DFT results

Within LAK on r2SCAN geometries, an O atom (bonded to 1 In, 1 Ga and 1 Zn; 2.88 Å from the defect) at an O vacancy holding one H (charge -1; as H on metal; the missing O was bonded to 1 In, 1 Ga and 1 Zn; nearest metals Ga at 1.7 Å, Zn at 1.9 Å, Zn at 2.9 Å, In at 3.2 Å and In at 3.6 Å) in a-InGaZnO₄ at a low density of 5.24 g/cm³ (remark: such values missed their lab check; a learned potential made the glass; it may ionize in a larger cell; metals trap two of the electrons, and in HSE06 such forms are almost never as stable as charge +1) is found to have a ¹⁷O NMR quadrupolar coupling parameter C_Q of 4.72 MHz.
An O atom (bonded to 1 In and 2 Ga; to 1 In and 3 Ga without the defect; 1.79 Å from the defect) at an O vacancy (charge +2; the missing O was bonded to 2 In and 1 Ga; nearest metals Ga at 2.4 Å, In at 2.6 Å, Ga at 3.2 Å, In at 3.3 Å and Zn at 3.4 Å) in amorphous In-Ga-Zn oxide (In:Ga:Zn = 3:1:2) was studied in LAK on r2SCAN geometries (remark: such values missed their lab check; a learned potential made the glass), where its ¹⁷O NMR quadrupolar coupling parameter C_Q equals 3.72 MHz.
Within LAK on r2SCAN geometries, an O atom (bonded to 1 In, 1 Ga and 2 Zn; 3.36 Å from the defect) at an O vacancy holding two H (charge 0; as two H on metals; the missing O was bonded to 1 In and 2 Zn; nearest metals Zn at 2.2 Å, In at 2.2 Å, Zn at 2.4 Å, In at 2.9 Å and Zn at 3.2 Å) in amorphous multicomponent oxide with In, Ga and Zn cations in a mole ratio of 2:1:3 (remark: such values missed their lab check; a learned potential made the glass) is found to have a ¹⁷O NMR quadrupolar coupling parameter C_Q of 1.97 MHz.
An O atom (bonded to 2 In and 1 Ga at 1.88 to 2.18 Å) in amorphous In-Ga-Zn oxide (In:Ga:Zn = 2:2:1) (defect-free, quenched sample 3) was studied in DFT-r2SCAN (remark: such values missed their lab check; a learned potential made the glass), where its ¹⁷O NMR quadrupolar coupling parameter C_Q equals 4.36 MHz and its asymmetry parameter of the nuclear quadrupole interaction equals 0.02.